DFT results

1. Ba1 Cu1 Pd1 Si2 (I-4m2, tetragonal): r²SCAN Si 3p PDOS per atom integrated over occupied states 3.2, normalized first moment of the occupied Si 3p projected density of states about E_F -2.69 eV
2. BaAl2TeO6 (C2/c): r²SCAN Te 5p PDOS per atom integrated over occupied states 1.8, normalized first moment of the occupied Te 5p projected density of states about the VBM -4.78 eV, O 2p PDOS per atom integrated over occupied states 5.2, normalized first moment of the occupied O 2p projected density of states about the VBM -2.70 eV
3. PtHI (Ama2): r²SCAN+rVV10 Pt 5d PDOS per atom integrated over occupied states 8.9, normalized first moment of the occupied Pt 5d projected density of states about the VBM -2.48 eV, H 1s PDOS per atom integrated over occupied states 1.0, normalized first moment of the occupied H 1s projected density of states about the VBM -6.15 eV, I 5p PDOS per atom integrated over occupied states 5.1, normalized first moment of the occupied I 5p projected density of states about the VBM -2.71 eV
4. Bi1 La4 Sb2 (I-42d, tetragonal): r²SCAN+rVV10 La 5d PDOS per atom integrated over occupied states 2.2, normalized first moment of the occupied La 5d projected density of states about E_F -2.05 eV, La 4f PDOS per atom integrated over occupied states 0.1, normalized first moment of the occupied La 4f projected density of states about E_F -1.68 eV, Bi 6s PDOS per atom integrated over occupied states 1.6, normalized first moment of the occupied Bi 6s projected density of states about E_F -10.92 eV
5. La7PtBr12 (R-3): r²SCAN+rVV10 Br 4p PDOS per atom integrated over occupied states 5.3, normalized first moment of the occupied Br 4p projected density of states about E_F -5.11 eV
6. C4H4ClN3 (Cmce, orthorhombic): r²SCAN+rVV10 C 2p PDOS per atom integrated over occupied states 2.3, normalized first moment of the occupied C 2p projected density of states about the VBM -5.88 eV, H 1s PDOS per atom integrated over occupied states 0.6, normalized first moment of the occupied H 1s projected density of states about the VBM -6.86 eV, N 2p PDOS per atom integrated over occupied states 3.7, normalized first moment of the occupied N 2p projected density of states about the VBM -4.52 eV
7. C10H20Cl3NbO2 (P-1, triclinic): r²SCAN+rVV10 Nb 4d PDOS per atom integrated over occupied states 3.2, normalized first moment of the occupied Nb 4d projected density of states about the VBM -2.52 eV, H 1s PDOS per atom integrated over occupied states 0.7, normalized first moment of the occupied H 1s projected density of states about the VBM -5.21 eV, C 2p PDOS per atom integrated over occupied states 3.0, normalized first moment of the occupied C 2p projected density of states about the VBM -5.02 eV
8. Fr2 I4 Se1 (I4/mmm, tetragonal): r²SCAN+rVV10 Se 4p PDOS per atom integrated over occupied states 4.0, normalized first moment of the occupied Se 4p projected density of states about the VBM -2.55 eV, I 5p PDOS per atom integrated over occupied states 5.4, normalized first moment of the occupied I 5p projected density of states about the VBM -1.44 eV
9. Ga2 Mg1 Mn1 Rh4 (P4/mmm, tetragonal): r²SCAN Ga 4p PDOS per atom integrated over occupied states 2.3, normalized first moment of the occupied Ga 4p projected density of states about E_F -3.76 eV
10. LaPdGe2 (Cmcm): r²SCAN La 5d PDOS per atom integrated over occupied states 2.1, normalized first moment of the occupied La 5d projected density of states about E_F -2.44 eV, La 4f PDOS per atom integrated over occupied states 0.2, normalized first moment of the occupied La 4f projected density of states about E_F -1.72 eV, Pd 4d PDOS per atom integrated over occupied states 9.2, normalized first moment of the occupied Pd 4d projected density of states about E_F -3.82 eV
11. Ba1 Cu1 Pt2 (R-3m, rhombohedral): r²SCAN Ba 5p PDOS per atom integrated over occupied states 6.0, normalized first moment of the occupied Ba 5p projected density of states about E_F -13.75 eV, Pt 5d PDOS per atom integrated over occupied states 9.2, normalized first moment of the occupied Pt 5d projected density of states about E_F -3.06 eV, Cu 3d PDOS per atom integrated over occupied states 9.7, normalized first moment of the occupied Cu 3d projected density of states about E_F -2.60 eV
12. Cu1 Ga1 Ni1 Ti1 (F-43m, cubic): r²SCAN Ga 4s PDOS per atom integrated over occupied states 1.2, normalized first moment of the occupied Ga 4s projected density of states about E_F -7.60 eV, Ga 4p PDOS per atom integrated over occupied states 2.9, normalized first moment of the occupied Ga 4p projected density of states about E_F -3.54 eV
13. Al1 Ga1 In2 Te4 (C2, monoclinic): r²SCAN+rVV10 Al 3p PDOS per atom integrated over occupied states 1.8, Te 5s PDOS per atom integrated over occupied states 1.7, normalized first moment of the occupied Te 5s projected density of states about the VBM -11.52 eV, Te 5p PDOS per atom integrated over occupied states 4.3, normalized first moment of the occupied Te 5p projected density of states about the VBM -3.02 eV
14. Fe1 O24 P6 Ti4 (P-1, triclinic): r²SCAN+U O 2p PDOS per atom integrated over occupied states 5.0, normalized first moment of the occupied O 2p projected density of states about the VBM -3.81 eV
15. Ir1 La5 Si2 (Pnma, orthorhombic): r²SCAN Si 3p PDOS per atom integrated over occupied states 3.0, normalized first moment of the occupied Si 3p projected density of states about E_F -1.52 eV
16. LaPd2Bi (P63/mmc): r²SCAN La 5d PDOS per atom integrated over occupied states 2.0, normalized first moment of the occupied La 5d projected density of states about E_F -2.47 eV, La 4f PDOS per atom integrated over occupied states 0.2, normalized first moment of the occupied La 4f projected density of states about E_F -2.10 eV, Pd 4d PDOS per atom integrated over occupied states 9.3, normalized first moment of the occupied Pd 4d projected density of states about E_F -2.91 eV
17. Cl8 In2 Sn3 (C2/m, monoclinic): r²SCAN+rVV10 In 5s PDOS per atom integrated over occupied states 1.9, normalized first moment of the occupied In 5s projected density of states about the VBM -2.37 eV, In 5p PDOS per atom integrated over occupied states 0.7, Sn 5s PDOS per atom integrated over occupied states 1.9, normalized first moment of the occupied Sn 5s projected density of states about the VBM -5.06 eV, Sn 5p PDOS per atom integrated over occupied states 1.4
18. Au5 Ba1 Ca1 Si2 (P4/mmm, tetragonal): r²SCAN Ba 5p PDOS per atom integrated over occupied states 6.0, normalized first moment of the occupied Ba 5p projected density of states about E_F -14.39 eV, Au 5d PDOS per atom integrated over occupied states 9.7, normalized first moment of the occupied Au 5d projected density of states about E_F -4.97 eV, Si 3p PDOS per atom integrated over occupied states 3.5, normalized first moment of the occupied Si 3p projected density of states about E_F -3.61 eV
19. Ac5 Ga1 Te8 (I-4, tetragonal): r²SCAN+rVV10 Ga 4s PDOS per atom integrated over occupied states 1.9, normalized first moment of the occupied Ga 4s projected density of states about the VBM -3.74 eV, Ga 4p PDOS per atom integrated over occupied states 1.1, Ac 6d PDOS per atom integrated over occupied states 1.9, Ac 5f PDOS per atom integrated over occupied states 0.5, normalized first moment of the occupied Ac 5f projected density of states about the VBM -2.76 eV
20. NaAt·2H2O (P-1, triclinic): r²SCAN+rVV10 O 2p PDOS per atom integrated over occupied states 5.0, normalized first moment of the occupied O 2p projected density of states about the VBM -4.99 eV, H 1s PDOS per atom integrated over occupied states 0.4, normalized first moment of the occupied H 1s projected density of states about the VBM -7.69 eV, At 6p PDOS per atom integrated over occupied states 5.6, normalized first moment of the occupied At 6p projected density of states about the VBM -0.63 eV
21. Nb3 Ti5 (Pmm2, orthorhombic): r²SCAN Ti 3d PDOS per atom integrated over occupied states 2.9, normalized first moment of the occupied Ti 3d projected density of states about E_F -1.13 eV, Nb 4d PDOS per atom integrated over occupied states 4.5, normalized first moment of the occupied Nb 4d projected density of states about E_F -1.63 eV
22. La1 Ni3 Rh2 (Cmmm, orthorhombic): r²SCAN La 5d PDOS per atom integrated over occupied states 2.3, normalized first moment of the occupied La 5d projected density of states about E_F -2.70 eV, La 4f PDOS per atom integrated over occupied states 0.2, normalized first moment of the occupied La 4f projected density of states about E_F -1.74 eV, Ni 3d PDOS per atom integrated over occupied states 8.8, normalized first moment of the occupied Ni 3d projected density of states about E_F -1.76 eV
23. Hf3 Pd4 Sb4 (I-42m, tetragonal): r²SCAN Hf 5d PDOS per atom integrated over occupied states 2.9, normalized first moment of the occupied Hf 5d projected density of states about the VBM -2.67 eV, Pd 4d PDOS per atom integrated over occupied states 9.2, normalized first moment of the occupied Pd 4d projected density of states about the VBM -4.00 eV, Sb 5s PDOS per atom integrated over occupied states 1.5, normalized first moment of the occupied Sb 5s projected density of states about the VBM -9.78 eV
24. Ag1 Al5 La2 (Cmcm, orthorhombic): r²SCAN La 5d PDOS per atom integrated over occupied states 2.3, normalized first moment of the occupied La 5d projected density of states about E_F -2.18 eV, La 4f PDOS per atom integrated over occupied states 0.1, normalized first moment of the occupied La 4f projected density of states about E_F -1.65 eV, Ag 4d PDOS per atom integrated over occupied states 9.7, normalized first moment of the occupied Ag 4d projected density of states about E_F -5.39 eV